HSE06 predicts that N on S's site beside N on S's site in the same plane in free-standing monolayer 2H-MoS2 (remark: such values missed their lab check) has a (+/0) donor level above the valence band of -0.06 eV, a (+/0) donor level below the conduction band of 2.29 eV, a position of the +1/0 defect transition level relative to E_vac of -6.44 eV, a (0/-) acceptor level above the valence band of 1.17 eV, a (0/-) acceptor level below the conduction band of 1.05 eV and a position of the 0/-1 defect transition level relative to E_vac of -5.20 eV. PBE0-D3(BJ)//ωB97X-D3(BJ) gives the gas-phase dissociative electron attachment e⁻ + MoMeCl → MoMe + Cl⁻ (remark: not checked against measurements) a thermochemical threshold Eth(0 K) of 0.48 eV. RPBE + transition-state theory with an assumed prefactor predicts that Al_ad on Al/Ru-terminated RuAl(211) (CsCl type) (bulk-truncated surface) (remark: the same calculation in r2SCAN missed its lab check on pure metals' adatoms; no saddle was resolved above the path's highest minimum; the saddle point is unconfirmed; this ideal face wouldn't be stable in equilibrium; uses lower magnetic states in which it wasn't relaxed) has a log10 of the defect diffusivity along [01-1] in cm²/s at 300 °C of -16.7. r2SCAN gives In on Si's site next to interstitial Si in diamond cubic Si [Fd-3m] (charge +1) (remark: such values missed their lab check; one k-point can split like atoms by about 0.3 eV; the frozen core may make Si's shifts 10 to 20% too large) a ΔEB(Si 2p) w.r.t. perfect bulk (initial-state approx., 1 atom, 1.2 Å from defect center) of 1.22 eV, a Si 2p binding-energy shift from the defect-free crystal in the initial-state approximation (average of 3 atoms 2.3 Å from the defect center) of 0.50 eV, a Si 2p binding-energy shift from the defect-free crystal in the initial-state approximation (average of 3 atoms 3.4 Å from the defect center) of 0.56 eV, a ΔEB(Si 2p) w.r.t. perfect bulk (initial-state approx., 1 atom, 3.7 Å from defect center) of 0.22 eV, an initial-state Si 2p core-level binding-energy shift relative to the perfect crystal (single atom 3.9 Å from the defect center, lower value of the 2 inequivalent sites at that distance) of 0.35 eV and an initial-state Si 2p core-level binding energy shift relative to the pristine crystal, averaged over 3 atoms at 3.9 Å from the defect center (higher value of 2 inequivalent site types at that distance) of 0.46 eV. rev-vdW-DF2 predicts that cyclo-C(CH3)(O)CHCHCHCH adsorbed on Rh(111) has a q_Bader(ads) of -0.52 e, an adsorption-induced work function shift Δφ for a surface area of 1.01 nm² per adsorbate of -0.77 eV and a highest-frequency harmonic mode of the adsorbate of 3058 cm⁻¹. r2SCAN-D4//ωB97X-D3(BJ) gives the gas-phase ion-pair formation e⁻ + InEt2Cl → InEtCl⁻ + C2H5⁺ + e⁻ (remark: not checked against measurements) a thermochemical threshold Eth(0 K) of 8.45 eV. HSE06 on r2SCAN geometries predicts that an O atom (bonded to 3 In and 1 Zn; 3.60 Å from the defect) at interstitial H (charge -1; as a hydroxyl; nearest metals Zn at 2.6 Å, In at 2.6 Å, Zn at 3.0 Å, In at 3.0 Å and In at 3.2 Å) in a-InGaZnO (In:Ga:Zn = 5:1:3) (remark: such values missed their lab check; a learned potential made the glass; it may ionize in a larger cell; metals trap two of the electrons, and in HSE06 such forms are almost never as stable as charge +1; includes a lasting rearrangement of the glass) has an oxygen-17 quadrupolar coupling C_Q of 2.52 MHz. r2SCAN-D4//ωB97X-D3(BJ) gives the gas-phase dissociation GaMe3(PH3) → GaMe3 + PH3 (remark: not checked against measurements) a bond cleavage energy at 0 K of 0.33 eV. HSE06 gives polar orthorhombic (Pca21) Hf0.5Zr0.5O2 with Ga on 6.25% of the cation sites and compensating vacancies on 1.56% of the O sites (stress-free, one quasi-random Hf15Zr15Ga2O63 cell, single domain, axis 1 the long one and 3 along the polarization as counted from fluorite) (remark: not checked against measurements) a piezoelectric charge constant d33 of -1.0 pm/V, a piezoelectric charge constant d31 of -5.2 pm/V, a piezoelectric charge constant d32 of -2.2 pm/V, a piezoelectric charge constant d15 of -5.5 pm/V, a piezoelectric charge constant d24 of 10.1 pm/V and a thin-film piezoelectric coefficient d33,f along c, substrate-clamped of -2.90 pm/V. r2SCAN+rVV10 predicts that the band of the bend of OH bonded to Si (one mode per cell) at the reacting site after the step O-H* + SiMe3Cl → O-SiMe2Cl* + CH4 on amorphous SiO2 with 4.1 OH per nm² (1.5 nm² cell) (remark: not checked against measurements; one small patch, and a learned potential made the glass; the product may have lower forms) has a per-cell infrared absorption intensity for light polarized normal to the surface of 11 km/mol. scalar-relativistic r2SCAN gives an isolated pair of neutral He and Xe atoms (lowest electronic state found, classical scattering by the repulsive part of the potential, by centre-of-mass energy) (remark: this method missed its lab check on noble gases' repulsion below 80 eV) a σm at 100 eV of 2.05 Å², a σm at 300 eV of 1.00 Å², a σm at 1000 eV of 0.388 Å² and a σm at 3000 eV of 0.144 Å². r2SCAN+rVV10 predicts that wurtzite Al0.75Sc0.25N alloyed with Y at 16.7% of the cation sites ((0001) film, biaxial strain ε = 0%, one quasi-random cation arrangement in an Al28Sc12Y8N48 cell) (remark: not checked against measurements) has a longitudinal wave velocity along the c axis at constant electric displacement of 8.07 km/s.